DFT results

rhombohedral Rb3K3MgBr8 (R-3m, rhombohedral) was studied in r2SCAN+rVV10, where its magnitude of the K quadrupole coupling constant equals 1.85 MHz, its position of the highest-frequency peak in the potassium NQR spectrum equals 1.02 MHz, its zz component of the Mg electric-field-gradient tensor in its principal axis system equals -0.05 ×10²¹ V/m², its quadrupole asymmetry parameter for magnesium equals 0.00, its magnitude of the Mg quadrupole coupling constant equals 0.242 MHz and its position of the highest-frequency peak in the magnesium NQR spectrum equals 0.072 MHz. ZrNiRhPd (Pmmm) was studied in r2SCAN meta-GGA, where its magnitude of the Ni quadrupole coupling constant equals 5.19 MHz, its position of the highest-frequency peak in the nickel NQR spectrum equals 2.82 MHz, its zz component of the Rh electric-field-gradient tensor in its principal axis system equals -8.05 ×10²¹ V/m², its quadrupole asymmetry parameter for rhodium equals 0.23, its zz component of the Pd electric-field-gradient tensor in its principal axis system equals -6.76 ×10²¹ V/m² and its quadrupole asymmetry parameter for palladium equals 0.71. Within r2SCAN+rVV10, K(NH3)2Cl (C2/c) is found to have a magnitude of the N quadrupole coupling constant of 3.71 MHz, a position of the highest-frequency peak in the nitrogen NQR spectrum of 2.91 MHz, a zz component of the Cl electric-field-gradient tensor in its principal axis system of 0.80 ×10²¹ V/m², a quadrupole asymmetry parameter for chlorine of 0.28, a magnitude of the Cl quadrupole coupling constant of 1.59 MHz and a position of the highest-frequency peak in the chlorine NQR spectrum of 0.805 MHz. Within r2SCAN meta-GGA, hexagonal CaLaAl (P63/mmc, hexagonal) is found to have a magnitude of the La quadrupole coupling constant of 39.3 MHz, a position of the highest-frequency peak in the lanthanum NQR spectrum of 8.41 MHz, a zz component of the Al electric-field-gradient tensor in its principal axis system of -0.08 ×10²¹ V/m², a quadrupole asymmetry parameter for aluminum of 0.00, a magnitude of the Al quadrupole coupling constant of 0.269 MHz and a position of the highest-frequency peak in the aluminum NQR spectrum of 0.081 MHz. ZnTi2Sn2O7 (C2/c) was studied in r2SCAN+rVV10, where its magnitude of the Ti quadrupole coupling constant equals 28.9 MHz, its position of the highest-frequency peak in the titanium NQR spectrum equals 6.13 MHz, its zz component of the Sn electric-field-gradient tensor in its principal axis system equals -26.2 ×10²¹ V/m² and its quadrupole asymmetry parameter for tin equals 0.37. Within r2SCAN meta-GGA, rhombohedral HfZrZn17 (R3m, rhombohedral) is found to have a magnitude of the Zr quadrupole coupling constant of 5.92 MHz and a position of the highest-frequency peak in the zirconium NQR spectrum of 1.78 MHz. orthorhombic FrCeCuS3 (Cmcm, orthorhombic) was studied in r2SCAN+rVV10, where its magnitude of the Cu quadrupole coupling constant equals 2.64 MHz and its position of the highest-frequency peak in the copper NQR spectrum equals 1.49 MHz. Within r2SCAN+rVV10, tetragonal Yb3Cu2O4Br2 (I4/mmm, tetragonal) is found to have a magnitude of the O quadrupole coupling constant of 3.52 MHz, a position of the highest-frequency peak in the oxygen NQR spectrum of 1.04 MHz, a zz component of the Br electric-field-gradient tensor in its principal axis system of -4.44 ×10²¹ V/m², a quadrupole asymmetry parameter for bromine of 0.00, a magnitude of the Br quadrupole coupling constant of 33.1 MHz and a position of the highest-frequency peak in the bromine NQR spectrum of 16.6 MHz.